Simulation summary

According to r2SCAN+rVV10, the etch step (*O)3Si(NH2) + HF(g) → (*O)2SiF(NH2) + *OH (HF breaking the Si-O back bond) on α-SiO2 (cristobalite) (101) functionalized with 4.9 NH2 groups per nm² (cell area 1.63 nm²) (remark: the saddle covers only a later part of the step; the surface is metastable, as it has a lower form; charges from the smooth valence density) has a Σq_Bader (gas-derived atoms, TS) of -0.20 e.